Sr3Sn5 [P-62m]
functional: r²SCAN
theoretical density: 5.43 g/cm^3
energy relative to the most stable decomposition products: 30 meV per atom
E_coh: 3.32 eV atom⁻¹
electronic DOS g(EF): 0.40 per eV per atom

Sr2AgCd [Fm-3m]
functional: r²SCAN
ΔHf: -0.3 eV atom⁻¹

V2OBr2 [Fddd]
functional: r2SCAN+U
ΔHf: -1.3 eV atom⁻¹

MnFeNiAs [Cmcm]
functional: r²SCAN
ΔHf: -0.2 eV atom⁻¹

KTl2MoF6 [Fm-3m]
functional: GGA-PBE
net magnetic moment μ: 0.0 Bohr magnetons per atom

Cs2NaGaF6 [C2/m]
functional: r²SCAN
calculated band gap: 6.5 eV

RbNaIn2Te4 [I422]
functional: r²SCAN
cell volume per atom: 35 A^3/atom

Mn2Ni4GaSi [R-3m]
functional: r²SCAN
net magnetic moment μ: 1.1 Bohr magnetons per atom

BeMnF4 [I-42m]
functional: r2SCAN+U
theoretical density: 3.72 g/cm^3

BaHgTe2 [Pnma]
functional: r2SCAN+rVV10
cell volume per atom: 37 A^3/atom

KVOF3 [Cmc21]
functional: r²SCAN
net magnetic moment μ: 0.0 Bohr magnetons per atom

TiV2Sb [P42/mmc]
functional: GGA-PBE
ΔHf: -0.2 eV atom⁻¹

Na5Mn5P4N [C2/m]
functional: r²SCAN
theoretical density: 3.25 g/cm^3
energy relative to the most stable decomposition products: 36 meV per atom
E_coh: 3.28 eV atom⁻¹

CaBeSbH [P3m1]
functional: HSE
net magnetic moment μ: 0.0 Bohr magnetons per atom

VCrH4 [I41/amd]
functional: r²SCAN
net magnetic moment μ: 0.0 Bohr magnetons per atom

BaGe3 [P63/mmc]
functional: r²SCAN
ΔHf: -0.4 eV atom⁻¹

Ba2MnAlAsO3 [P4/nmm]
functional: r²SCAN
ΔHf: -2.4 eV atom⁻¹

Ti2VO6 [C2/m]
functional: r2SCAN+U+rVV10
maximum atomic magnetic moment μ_max: 0.78 Bohr magnetons
magnetization: 0.00 T
energy advantage of parallel spin alignment over the best alternative arrangement: -1 meV per magnetic atom

Fe2CoRh [Fm-3m]
functional: GGA-PBE
maximum atomic magnetic moment μ_max: 3.01 Bohr magnetons
magnetization: 2.00 T
modulus of the electron spin polarization P(EF): 71 %
energy advantage of parallel spin alignment over the best alternative arrangement: 101 meV per magnetic atom

Bi2Se3 [Fddd]
functional: r2SCAN+rVV10
relative Bi(s) contribution to the VB-edge states: 12 %

CuFeSiO4 [I-4]
functional: r2SCAN+rVV10
conduction band edge spin splitting: 0.00 eV

LiMgGa2 [I4/mmm]
functional: r²SCAN
cell volume per atom: 17 A^3/atom

LaI3 [I4/m]
functional: r²SCAN
cell volume per atom: 52 A^3/atom

CuAl2PN4 [Pmn21]
functional: HSE
calculated band gap: 3.9 eV